[r2SCAN] triclinic NbTaCu₃O₈ in P1, #1: stiffness coefficient c44 = 52.0 GPa, stiffness coefficient c55 = 74.9 GPa, stiffness coefficient c66 = 67.7 GPa, stiffness coefficient c14 = 3.6 GPa, stiffness coefficient c15 = -53.1 GPa, stiffness coefficient c16 = 29.7 GPa